Calculated properties

[SevenNet-l3i5 (machine-learned potential)] LaScTa₂O₈ (P2): ΔH_f = -3.2 eV per atom
[GGA-PBEsol] In₃Al₂As₄Sb (Cm): ΔH_f = -0.2 eV per atom